r2SCAN run on amorphous mixed oxide of indium, gallium and zinc in the atomic proportions 4:1:1, O atom (bonded to 1 In, 2 Ga and 1 Zn; 3.03 Å from the defect) at an O vacancy (charge +2; the missing O was bonded to 1 In, 1 Ga and 2 Zn; nearest metals In at 2.3 Å, Zn at 2.4 Å, Zn at 2.5 Å, Ga at 3.1 Å and Zn at 3.2 Å) (remark: such values missed their lab check; a learned potential made the glass; includes a lasting rearrangement of the glass) finished: C_Q(¹⁷O) = 4.28 MHz, EFG asymmetry parameter η = 0.11